At the CCSD(T)//ωB97X-D3(BJ) level, the gas-phase reaction HfI4 + Si(OH)3(Si(OH)3) → Hf(Si(OH)3)I3 + SiI(OH)3 (second reactant: a molecular model of an oxygen vacancy, which is an Si-Si bond; surface modeled: silica) (remark: not checked against measurements; the pair has a much lower bound form, so the molecule may stay on the site instead; the new group bends back onto the metal, which a surface may not allow) shows a H(products) − H(reactants) at 298 K of 88.2 kJ/mol. According to ωB97M-V//ωB97X-D3(BJ), the gas-phase reaction Si(CH3)3(N(CH3)2) + HOSiH2OSiH2OH → Si(CH3)3(OSiH2OSiH2OH) + HN(CH3)2 (second reactant: a molecular model of a pair of neighbouring silanols; surface modeled: silica) (remark: not checked against measurements) has a H(products) − H(reactants) at 298 K of -71.6 kJ/mol, a Gibbs free energy of the products relative to the reactants at 100 °C and 1 bar of -64.8 kJ/mol, a Gibbs free energy of the products relative to the reactants at 200 °C and 1 bar of -62.5 kJ/mol, a Gibbs free energy of the products relative to the reactants at 300 °C and 1 bar of -60.1 kJ/mol and a Gibbs free energy of the products relative to the reactants at 400 °C and 1 bar of -57.5 kJ/mol.